At the r2SCAN+U level, monoclinic MnPaNpO6 [C2/c] shows a magnetization M of 0.78 μB/atom.
According to r2SCAN+U, CoGaCrO4 [P4122] has a magnetization M of 0.00 μB/atom.
According to r²SCAN, tetragonal LiAgNp2O2Te2 [P-4m2] has a magnetization M of 0.00 μB/atom.
According to r²SCAN, rhombohedral YbTcO3 [R3c] has a magnetization M of 0.60 μB/atom.
At the r2SCAN+rVV10 level, monoclinic ZnMnGa4Se8 [C2] shows a magnetization M of 0.00 μB/atom.
At the r²SCAN level, Fe2Rh3Cu [P4/mmm] shows a magnetization M of 1.57 μB/atom.
According to r²SCAN, Sc2Ni17 [R-3m] has a magnetization M of 0.46 μB/atom.
At the r²SCAN level, orthorhombic V6WFe [Amm2] shows a magnetization M of 0.14 μB/atom.
According to r2SCAN+U, monoclinic Sr2Ti13O22 [C2] has a magnetization M of 0.00 μB/atom.
At the r²SCAN level, monoclinic LiAg2NpSe4 [P2/m] shows a magnetization M of 0.28 μB/atom.
According to r²SCAN, ZrTaMnFe [F-43m] has a magnetization M of 0.00 μB/atom.
According to r²SCAN, trigonal Li3YbSb2 [P-3m1] has a magnetization M of 0.00 μB/atom.
At the r²SCAN level, cubic GeV4Se4S4 [F-43m] shows a magnetization M of 0.55 μB/atom.
At the r²SCAN level, tetragonal MnCo2Pt9 [P4/mmm] shows a magnetization M of 0.90 μB/atom.
According to r2SCAN+U, orthorhombic Ag2PuCl6 [Pnnm] has a magnetization M of 0.44 μB/atom.
At the r²SCAN level, monoclinic Rb3NpF6 [C2] shows a magnetization M of 0.40 μB/atom.
At the r²SCAN level, tetragonal Hf5Zr2Co2Pd [P4/mbm] shows a magnetization M of 0.00 μB/atom.
According to r²SCAN, PuTcPH2 [Cmcm] has a magnetization M of 0.96 μB/atom.
According to r²SCAN, rhombohedral Fr2RbAmF6 [R-3m] has a magnetization M of 0.60 μB/atom.
At the r²SCAN level, cubic K2NiFe(CN)6 shows a magnetization M of 0.12 μB/atom.
At the r²SCAN level, Ta2FeRh9 [P4/mmm] shows a magnetization M of 0.33 μB/atom.
At the r²SCAN level, orthorhombic Ce2CoTiS5 [Cmc2_1] shows a magnetization M of 0.22 μB/atom.
According to r²SCAN, orthorhombic Li2MnPoO6 [Pnn2] has a magnetization M of 0.00 μB/atom.
At the r²SCAN level, Li4GeIrO6 [C2] shows a magnetization M of 0.00 μB/atom.